Computed values

formula & case & theory & remark & log10 uptake rate on Cu(111) minus log10 uptake rate on SiO$_2$ at 150 °C & log10 uptake rate on Cu(111) minus log10 uptake rate on SiO$_2$ at 250 °C & log10 uptake rate on Cu(111) minus log10 uptake rate on SiO$_2$ at 350 °C \\
\hline
bare Cu(111) versus amorphous SiO2 with 4.1 OH per nm² & initial uptake of (cyclopentadienyl)tris(dimethylamido)hafnium after the inhibitor aniline (100 Pa; a layer with a one-molecule gap in each cell wherever it stays), precursor at 10 Pa & transition-state theory on rev-vdW-DF2//r²SCAN+rVV10 (no better than guessing on published processes) & this method missed its lab check on sticking probabilities; first steps on ideal surfaces, not a film's selectivity; one patch of a glass that a learned potential made; the slab has a lower form; this approach missed its lab check on selectivity; uptake on Cu(111) is rough & -1.6 & -2.5 & -3.1 \\